According to r2SCAN, Rb2CaSnTe4 in I-42m has a lowest q = 0 optical phonon frequency ν<sub>opt</sub> (minus sign if imaginary) of 49.42 1/cm.